## rutile SnO2 [P42/mnm], In on Sn's site next to In on Sn's site, charge 0, spin 1, about Cs symmetry, nucleus: Sn with 6 O at 2.05 to 2.08 Å, 7.4 Å from the atom with the most spin, mean of 2 alike
HSE06 results
remark: the isotropic part lacks core polarization
¹¹⁹Sn isotropic hyperfine parameter: 8.92 MHz
anisotropic ¹¹⁹Sn hyperfine coupling constant b (A∥ = a + 2b): -0.47 MHz